Simulation summary

At the ωB97M-V/C-PCM//B3LYP-D4 level, the aqueous cleavage of the In-N bond of In(OH)2(H2O)-NHIn(OH)2(H2O) (a cluster model of InN) by HF with H3O⁺ (3 further explicit waters, etchant at 1 mol/L, its parts already together, a path on which the metal first binds the new group) (remark: this method missed its lab check; includes the metal's uptake of water; the metal may hold too few waters; forms with a further bridge, which can be much lower, were left out) shows a ΔG of the reactant complex vs. separated reactants (25 °C) of -147.5 kJ/mol, a ΔG of TS1 for In-F bond formation at 25 °C with respect to the separate reactants of -124.5 kJ/mol, a free energy at 25 °C of the intermediate with the bond unbroken and a new non-aqua ligand on the metal centre, relative to the isolated reactants of -168.8 kJ/mol and a G_rel of the product complex (25 °C, reference: infinitely separated reactants) of -191.2 kJ/mol.
At the r²SCAN-D4/SMD//B3LYP-D4 level, the aqueous cleavage of the Si-O bond of Si(CH3)2(OH)-OSi(OH)3 (a cluster model of a low-k organosilicate) by two HF (3 further explicit waters, etchant at 1 mol/L, its parts already together, associative path) (remark: this method missed its lab check) shows a ΔG of the reactant complex vs. separated reactants (25 °C) of 3.9 kJ/mol, a ΔG of TS1 for Si-F bond formation at 25 °C with respect to the separate reactants of 63.6 kJ/mol, a Gibbs energy of the addition intermediate at 25 °C measured from the isolated reactants of 44.8 kJ/mol, a ΔG(TS2, Si–O cleavage + 2 H transfers) vs. separated reactants at 25 °C of 55.9 kJ/mol and a G_rel of the product complex (25 °C, reference: infinitely separated reactants) of 3.7 kJ/mol.
At the ωB97M-V/SMD//B3LYP-D4 level, the aqueous oxidation of the Si-B bond of SiF3-BH3⁻ (a cluster model of boron-doped silicon) by peracetic acid (3 further explicit waters, etchant at 1 mol/L, multistep oxidation) (remark: this method missed its lab check) shows a ΔG of the reactant complex vs. separated reactants (25 °C) of 25.8 kJ/mol, a Gibbs energy of the addition intermediate at 25 °C measured from the isolated reactants of 94.6 kJ/mol, a relative Gibbs energy of TS2 at 25 °C (forming B–O, breaking Si–B and O–O, transferring H, separated reactants = 0) of 116.4 kJ/mol and a G_rel of the product complex (25 °C, reference: infinitely separated reactants) of -430.9 kJ/mol.
At the ωB97M-V/SMD//B3LYP-D4 level, HF-mediated Mo–O bond scission in the MoO3 model cluster MoO2(OH)-OMoO2OH in water (no further explicit waters, etchant at 1 mol/L, a path on which the metal first binds the new group) (remark: this method missed its lab check; includes the metal's uptake of water; the metal may hold too few waters; forms with a further bridge, which can be much lower, were left out) shows a ΔG of the reactant complex vs. separated reactants (25 °C) of 13.2 kJ/mol, a Gibbs free energy of the first transition state (Mo-F bond formation and H transfer) relative to the separated reactants at 25 °C of 41.6 kJ/mol, a free energy at 25 °C of the intermediate with the bond unbroken and a new non-aqua ligand on the metal centre, relative to the isolated reactants of -19.1 kJ/mol, a ΔG‡(TS2) with respect to the separated reactants for Mo–O bond scission at 25 °C of 16.8 kJ/mol and a G_rel of the product complex (25 °C, reference: infinitely separated reactants) of 10.6 kJ/mol.
According to ωB97M-V/SMD//B3LYP-D4, Si–H bond scission by F⁻(aq) in the silicon model cluster Si(SiH3)3–H (2 further explicit waters, etchant at 1 mol/L, associative path) (remark: this method missed its lab check) has a ΔG of the reactant complex vs. separated reactants (25 °C) of 25.9 kJ/mol, a ΔG of TS1 for Si-F bond formation at 25 °C with respect to the separate reactants of 50.0 kJ/mol, a Gibbs energy of the addition intermediate at 25 °C measured from the isolated reactants of 40.1 kJ/mol, a free energy of the Si–H cleavage/H-transfer transition state TS2 at 25 °C relative to the reactants at infinite separation of 99.8 kJ/mol and a G_rel of the product complex (25 °C, reference: infinitely separated reactants) of -7.8 kJ/mol.
At the DLPNO-CCSD(T)/CBS//B3LYP-D4 plus ωB97M-V/SMD solvation level, HF-mediated Si–O bond scission in the SiO2 model cluster SiF3-OSiH3 in water (no further explicit waters, etchant at 1 mol/L, associative path) (remark: this method missed its lab check) shows a ΔG of the reactant complex vs. separated reactants (25 °C) of 15.4 kJ/mol, a Gibbs free energy of the first transition state (Si-F bond formation and H transfer) relative to the separated reactants at 25 °C of 114.6 kJ/mol, a Gibbs energy of the addition intermediate at 25 °C measured from the isolated reactants of 22.9 kJ/mol and a G_rel of the product complex (25 °C, reference: infinitely separated reactants) of 19.5 kJ/mol.
At the r²SCAN-D4/SMD//B3LYP-D4 level, the aqueous cleavage of the Si-Si bond of Si(OH)-Si at a corner of a ten-atom cage cut from silicon and capped with H, as on a (111) face (a cluster model of silicon) by HF with H3O⁺ (3 further explicit waters, etchant at 1 mol/L, its parts already together, associative path) (remark: this method missed its lab check) shows a ΔG of the reactant complex vs. separated reactants (25 °C) of 21.9 kJ/mol, a Gibbs free energy of the first transition state (Si-F bond formation and H transfer) relative to the separated reactants at 25 °C of 88.6 kJ/mol, a Gibbs energy of the addition intermediate at 25 °C measured from the isolated reactants of 78.8 kJ/mol, a G(TS2) − G(separated reactants) for Si–Si breaking with 3 H transfers at 25 °C of 108.5 kJ/mol and a G_rel of the product complex (25 °C, reference: infinitely separated reactants) of -55.4 kJ/mol.
At the r²SCAN-D4/SMD//B3LYP-D4 level, silicon–carbon bond cleavage by the F⁻ ion in water for SiC or SiCO modeled as the cluster SiF3-C(SiH3)3 (3 further explicit waters, etchant at 1 mol/L, associative path) (remark: this method missed its lab check) shows a ΔG of the reactant complex vs. separated reactants (25 °C) of 35.0 kJ/mol, a Gibbs free energy of the first intermediate (adduct) relative to the separated reactants at 25 °C of -17.9 kJ/mol, a ΔG‡(TS2) with respect to the separated reactants for Si–O bond formation at 25 °C of -3.3 kJ/mol, a Gibbs free energy change from the separated reactants to the second intermediate, an adduct, at 25 °C of -10.9 kJ/mol, a relative Gibbs energy of IM3 at 25 °C (bond broken, new group bound to the center, separated reactants = 0) of 42.5 kJ/mol and a ΔG(TS4) vs. separated reactants (3 H transfers, 25 °C) of 42.3 kJ/mol.
According to LC-ωPBE-D3(BJ)/SMD//B3LYP-D4, the aqueous cleavage of the Si-O bond of Si(OH)3-OAs(OH)2 (a cluster model of arsenic-doped oxide) by HF with HCl (3 further explicit waters, etchant at 1 mol/L, its parts already together, associative path) (remark: this method missed its lab check) has a ΔG of the reactant complex vs. separated reactants (25 °C) of 11.4 kJ/mol, a Gibbs free energy of the first transition state (Si-F bond formation and H transfer) relative to the separated reactants at 25 °C of 46.1 kJ/mol, a Gibbs free energy of the first intermediate (adduct) relative to the separated reactants at 25 °C of 19.2 kJ/mol, a Gibbs free energy change from the separated reactants to the second intermediate, an adduct, at 25 °C of 37.8 kJ/mol, a Gibbs free energy of the third intermediate (adduct) relative to the separated reactants at 25 °C of 15.5 kJ/mol and a Gibbs free energy of the fourth transition state (Si-O bond cleavage) relative to the separated reactants at 25 °C of 31.7 kJ/mol.
According to LC-ωPBE-D3(BJ)/SMD//B3LYP-D4, the aqueous cleavage of the Si-N bond of SiCl(OH)2-NHSiH3 (a cluster model of nitride with leftover Cl) by HO2⁻ (keeping its O-O bond) (3 further explicit waters, etchant at 1 mol/L, associative path) (remark: this method missed its lab check) has a ΔG of the reactant complex vs. separated reactants (25 °C) of -25.0 kJ/mol, a ΔG of TS1 for Si-O bond formation at 25 °C with respect to the separate reactants of 22.8 kJ/mol, a Gibbs free energy of the first intermediate (adduct) relative to the separated reactants at 25 °C of -25.6 kJ/mol, a Gibbs free energy change from the isolated reactants to the second transition state (hydrogen transfer) at 25 °C of 28.9 kJ/mol, a Gibbs free energy change from the separated reactants to the second intermediate, an adduct, at 25 °C of 2.9 kJ/mol and a free energy of the H-transfer transition state TS3 relative to the isolated reactants at 25 °C of 22.9 kJ/mol.
At the ωB97M-V/SMD//B3LYP-D4 level, water attack on cluster-modeled SnO (Sn(OH)-OSnOH) with Sn-O bond rupture in aqueous solution (3 further explicit waters, in pure water, hydrolysis) (remark: this method missed its lab check; includes the metal's uptake of water; the metal may hold too few waters; forms with a further bridge, which can be much lower, were left out) shows a ΔG of the reactant complex vs. separated reactants (25 °C) of -76.0 kJ/mol and a G_rel of the product complex (25 °C, reference: infinitely separated reactants) of -60.4 kJ/mol.
At the ωB97M-V/SMD//B3LYP-D4 level, the Si(OH)3-NHSiH3 + H2O reaction in aqueous solution (Si–N cleavage, silicon nitride cluster model) (2 further explicit waters, in pure water, associative path) (remark: this method missed its lab check) shows a ΔG of the reactant complex vs. separated reactants (25 °C) of 15.2 kJ/mol, a relative Gibbs free energy of TS1 (Si-O bond forming and 2 H transfers, 25 °C, separated reactants set to zero) of 93.5 kJ/mol, a Gibbs energy of the addition intermediate at 25 °C measured from the isolated reactants of 25.2 kJ/mol, a ΔG‡(TS2) with respect to the separated reactants for Si–N bond scission at 25 °C of 27.6 kJ/mol and a G_rel of the product complex (25 °C, reference: infinitely separated reactants) of -16.2 kJ/mol.